DFT results

Task: estimate the r²SCAN+rVV10 result for a top In atom (originally bonded to 6 F) carrying 1 dmae (the surface has 1 F fewer; dmae = 2-dimethylaminoethoxide) on InF<sub>3</sub> surface with (01-12) orientation (1.17 nm^2 surface supercell).
Answer: Bader charge of the In atom 2.12 e, overall QTAIM (Bader) charge of the ligands -0.44 e, outward relaxation of the In atom 0.18 angstrom, minimum In-surface bond length 2.05 angstrom and number of remaining In–surface bonds 4